Q: What does r²SCAN give for Mo15Pb3Se19 in No. 11?
A: The bulk modulus B0 is 40 GPa.

Q: What does r2SCAN+rVV10 give for OsIn24As7Te24 in No. 8?
A: The bulk modulus B0 is 33 GPa.

Task: estimate the r²SCAN result for defect chalcopyrite Ga2CdS4.
Answer: bulk modulus B0 44 GPa

Task: estimate the r²SCAN result for sulvanite NbCu3Se4.
Answer: bulk modulus B0 38 GPa

Task: estimate the r2SCAN+rVV10 result for Zr6FeAl2 in P-62m.
Answer: bulk modulus B0 103 GPa

Task: estimate the r²SCAN result for TcSc2Si2 in No. 127.
Answer: bulk modulus B0 140 GPa

Q: What does PBEsol give for MgBa3Li in No. 63?
A: The bulk modulus B0 is 12 GPa.

Q: What does r2SCAN+rVV10 give for ScVGe in I4/mmm?
A: The bulk modulus B0 is 99 GPa.